First-principles data

crystal & space group & system & method & remark & result \\
\hline
rock-salt europous oxide & - & +1% [111] uniaxial strain, lateral dimensions fixed & GGA-PBE & doubtful & N(E) within ~0.2 eV of E$_{F}$ 0.718 states/eV per atom; degree of spin polarisation around E$_{F}$ 83.92 % \\
Mo (molybdenum) & - & - & GGA-PBEsol & - & N(E) within ~0.2 eV of E$_{F}$ 0.613 states/eV per atom; average band velocity magnitude at E$_{F}$ 8.070 10⁵ m/s \\
trigonal CdSiAsCl & P3m1, trigonal & pressure: 6 GPa & LDA & - & N(E) within ~0.2 eV of E$_{F}$ 0.371 states/eV per atom \\
TaTi3Si4 & Pmmm & +0.8% biaxial strain in the (001) plane & GGA-PBE & - & N(E) within ~0.2 eV of E$_{F}$ 0.630 states/eV per atom; strain energy E$_{s}$ 0.716 meV per atom; average in-plane stress (σ$_{xx}$ + σ$_{yy}$)/2 (tensile > 0) 1.257 GPa \\
tetragonal TaNbRu$_{6}$ & P4/mmm, tetragonal & - & PW91 & - & N(E) within ~0.2 eV of E$_{F}$ 1.163 states/eV per atom \\
delta-WN & P-6m2 & -2.25% biaxial strain in the (0001) plane, other dimensions held & PW91 & - & N(E) within ~0.2 eV of E$_{F}$ 0.478 states/eV per atom; average band velocity magnitude at E$_{F}$ 7.533 10⁵ m/s \\
2H-metallic silver & - & ε$_{biax}$ = -1.2% in the (0001) plane & GGA-PBEsol & - & N(E) within ~0.2 eV of E$_{F}$ 0.291 states/eV per atom; average band velocity magnitude at E$_{F}$ 13.24 10⁵ m/s \\
rhombohedral VNbCN & R3m, rhombohedral & ε$_{biax}$ = -2.4% in the (0001) plane & r2SCAN+rVV10 & - & N(E) within ~0.2 eV of E$_{F}$ 0.401 states/eV per atom; average band velocity magnitude at E$_{F}$ 4.902 10⁵ m/s \\
rhombohedral Ge$_{2}$Si$_{2}$C & R3m, rhombohedral & ε$_{biax}$ = -3% in the (0001) plane & GFN1-xTB (tight binding) & - & N(E) within ~0.2 eV of E$_{F}$ 0.224 states/eV per atom; strain energy E$_{s}$ 18.15 meV per atom; average in-plane stress (σ$_{xx}$ + σ$_{yy}$)/2 (tensile > 0) -5.070 GPa \\
cubic MnCoNiGe & F$\bar{4}$3m, cubic & cell parameters taken from MnRhNiGe & revTPSS & - & N(E) within ~0.2 eV of E$_{F}$ 0.625 states/eV per atom; average band velocity magnitude at E$_{F}$ 3.456 10⁵ m/s; degree of spin polarisation around E$_{F}$ -31.80 %; highest spin magnetic moment among all atomic sites 3.517 μ_B \\
NbWS$_{4}$ & - & atomically thin sheet, ε$_{biax}$ = +3% in plane & GGA-PBEsol & - & N(E) within ~0.2 eV of E$_{F}$ 0.403 states/eV per atom; strain energy E$_{s}$ 25.21 meV per atom; mean in-plane stress (σ$_{xx}$ + σ$_{yy}$)/2 (negative in compression) 4.403 N/m \\
rhombohedral CuGaCr$_{2}$Se$_{6}$ & R3, rhombohedral & -0.5% uniaxial strain parallel to [0001] & LDA & - & N(E) within ~0.2 eV of E$_{F}$ 0.359 states/eV per atom; degree of spin polarisation around E$_{F}$ 47.26 %; highest spin magnetic moment among all atomic sites 2.300 μ_B \\
HgSiCSe & - & atomically thin sheet, ε$_{biax}$ = +6% in plane & WC & - & N(E) within ~0.2 eV of E$_{F}$ 0.355 states/eV per atom \\
PdTa$_{2}$S$_{4}$Se$_{2}$ & - & atomically thin sheet & GGA-PBE & - & N(E) within ~0.2 eV of E$_{F}$ 0.147 states/eV per atom \\
hexagonal close-packed titanium & - & ε$_{biax}$ = -0.8% in the (0001) plane & GGA-PBEsol & - & N(E) within ~0.2 eV of E$_{F}$ 1.102 states/eV per atom; average band velocity magnitude at E$_{F}$ 2.684 10⁵ m/s \\
orthorhombic TiNbAl$_{4}$ & F222, orthorhombic & - & LDA & - & N(E) within ~0.2 eV of E$_{F}$ 1.128 states/eV per atom; highest spin magnetic moment among all atomic sites 0.000 μ_B \\
orthorhombic ZrNb$_{2}$TiSi$_{4}$ & Pmm2, orthorhombic & - & GGA-PBE & doubtful: the k-mesh, or the interpolation on it, may be too coarse & N(E) within ~0.2 eV of E$_{F}$ 0.482 states/eV per atom \\
hexagonal TaGe & P6$_{3}$/mmc, hexagonal & - & PW91 & - & N(E) within ~0.2 eV of E$_{F}$ 0.842 states/eV per atom; average band velocity magnitude at E$_{F}$ 3.895 10⁵ m/s \\
HfSeTe & - & atomically thin sheet, ε$_{biax}$ = +1.5% in plane & GGA-PBEsol & - & N(E) within ~0.2 eV of E$_{F}$ 0.183 states/eV per atom; strain energy E$_{s}$ 3.963 meV per atom; mean in-plane stress (σ$_{xx}$ + σ$_{yy}$)/2 (negative in compression) 1.060 N/m \\
trigonal ZnSe$_{2}$ (zinc diselenide) & P$\bar{3}$m1, trigonal & - & LDA & - & N(E) within ~0.2 eV of E$_{F}$ 0.625 states/eV per atom; average band velocity magnitude at E$_{F}$ 7.088 10⁵ m/s; ΔE relative to the pyrite structure 189.1 meV per atom \\
NiMo & P4/mmm & - & LDA & - & N(E) within ~0.2 eV of E$_{F}$ 1.016 states/eV per atom; average band velocity magnitude at E$_{F}$ 4.188 10⁵ m/s \\
VNb2GeSi5 & I4mm & at 9 GPa & LDA & - & N(E) within ~0.2 eV of E$_{F}$ 0.330 states/eV per atom \\
C15 ZrMo2 & Fd-3m & -0.8% uniaxial strain along [110] & LDA & - & N(E) within ~0.2 eV of E$_{F}$ 0.560 states/eV per atom \\
hexagonal tungsten monocarbide & - & pressure: 8 GPa & GGA-PBEsol & - & N(E) within ~0.2 eV of E$_{F}$ 0.144 states/eV per atom; polarization-averaged intraband plasma energy 3.432 eV; in-plane Drude plasma frequency 3.447 eV; Drude plasma energy ħω_p along the c axis 3.402 eV; ρ$_{0λ}$ averaged over transport directions 23.92 10⁻¹⁶ Ω m²; ρ$_{0λ}$ within the basal plane 22.94 10⁻¹⁶ Ω m² \\
trigonal PbSnS$_{2}$ & P3m1, trigonal & cell parameters taken from PbZnS$_{2}$ & GGA-PBE & - & N(E) within ~0.2 eV of E$_{F}$ 0.374 states/eV per atom; average band velocity magnitude at E$_{F}$ 3.828 10⁵ m/s \\
NiMn & R-3m & +3% biaxial strain in the (0001) plane, other dimensions held & GGA-PBE & - & N(E) within ~0.2 eV of E$_{F}$ 1.731 states/eV per atom; average band velocity magnitude at E$_{F}$ 2.682 10⁵ m/s \\
monoclinic PtNi$_{3}$SiGe$_{3}$ & Pm, monoclinic & - & GGA-PBE & - & N(E) within ~0.2 eV of E$_{F}$ 0.326 states/eV per atom \\
trigonal Ni$_{2}$Bi$_{3}$ & P$\bar{3}$m1, trigonal & - & r²SCAN & - & N(E) within ~0.2 eV of E$_{F}$ 0.624 states/eV per atom \\
trigonal Cu$_{3}$Bi$_{2}$ & P$\bar{3}$m1, trigonal & - & GGA-PBEsol & - & N(E) within ~0.2 eV of E$_{F}$ 0.412 states/eV per atom \\
trigonal NbMoSSe$_{3}$ & P3m1, trigonal & ε$_{biax}$ = -0.5% in the (0001) plane & LDA & - & N(E) within ~0.2 eV of E$_{F}$ 0.449 states/eV per atom \\
rhombohedral Mn$_{2}$CoNiSb$_{2}$ & R3m, rhombohedral & - & GGA-PBE & doubtful: the average over energy may be far from the value at the Fermi level itself, and can even change the other way & N(E) within ~0.2 eV of E$_{F}$ 0.405 states/eV per atom; degree of spin polarisation around E$_{F}$ 83.63 % \\
tetragonal RuCoSnAl & P4mm, tetragonal & +2% (001) biaxial strain, out-of-plane dimension fixed & GGA-PBEsol & - & N(E) within ~0.2 eV of E$_{F}$ 0.398 states/eV per atom; degree of spin polarisation around E$_{F}$ -5.78 %; highest spin magnetic moment among all atomic sites 0.452 μ_B; strain energy E$_{s}$ 13.88 meV per atom; average in-plane stress (σ$_{xx}$ + σ$_{yy}$)/2 (tensile > 0) 7.775 GPa \\